r2SCAN meta-GGA gives Ta2WMoSi8 in No. 35 an a-axis length of 4.594 Å, a b-axis lattice constant of 7.962 Å, a lattice constant c of 9.159 Å, a mass per unit volume of 8.588 g cm⁻³ and an average nearest-neighbor distance ⟨dNN⟩ of 2.630 Å. PBE+D3(BJ) predicts that NbW2MoS8 in No. 25 has an a-axis length of 3.191 Å, a b-axis lattice constant of 11.96 Å, a lattice constant c of 5.532 Å, a mass per unit volume of 6.393 g cm⁻³ and an average nearest-neighbor distance ⟨dNN⟩ of 2.410 Å. DFT (PBEsol) gives Cs2Ag4Cl4IBr in No. 6 (-2.4% axial strain in the [001] direction) an a-axis length of 7.806 Å, a b-axis lattice constant of 5.767 Å, a lattice constant c of 8.605 Å, a mass per unit volume of 4.717 g cm⁻³, an average nearest-neighbor distance ⟨dNN⟩ of 2.739 Å and a min. Ag–1NN distance of 2.549 Å. rev-vdW-DF2 predicts that tin(II) oxide (SnO) in No. 31 has an a-axis length of 3.365 Å, a b-axis lattice constant of 5.864 Å, a mass per unit volume of 5.873 g cm⁻³ and an average nearest-neighbor distance ⟨dNN⟩ of 2.149 Å. As measured, SnO (P4/nmm) has a density of 6.53 g/cm³ (specific gravity). PBE+D3(BJ) gives InGaS2 in No. 187 (pressure: 1.5 GPa) an a-axis length of 3.695 Å, a lattice constant c of 15.48 Å, a mass per unit volume of 4.511 g cm⁻³, an average nearest-neighbor distance ⟨dNN⟩ of 2.428 Å, a min. S–1NN distance of 2.367 Å and a longest S–neighbour distance in the first coordination sphere of 2.489 Å. DFT (PBE) gives In3GaN4 in No. 6 (biaxial ε∥ = -1%, (001) plane) an a-axis length of 5.605 Å, a b-axis lattice constant of 3.450 Å, a lattice constant c of 6.117 Å, a mass per unit volume of 6.599 g cm⁻³, an average nearest-neighbor distance ⟨dNN⟩ of 2.069 Å and a min. Ga–1NN distance of 1.962 Å. DFT-LDA predicts that HfO2 in Pca21 has an a-axis length of 5.166 Å, a b-axis lattice constant of 4.965 Å, a lattice constant c of 4.983 Å, a mass per unit volume of 10.94 g cm⁻³ and an average nearest-neighbor distance ⟨dNN⟩ of 2.042 Å. Measurements on HfO2 (tetragonal, P42/nmc) find a density of 10.1 g/cm³. DFT (PBE) predicts that TiSiC2 in No. 156 has an a-axis length of 3.249 Å, a lattice constant c of 5.158 Å, a mass per unit volume of 3.521 g cm⁻³, an average nearest-neighbor distance ⟨dNN⟩ of 1.926 Å, a min. Si–1NN distance of 1.889 Å and a longest Si–neighbour distance in the first coordination sphere of 1.944 Å.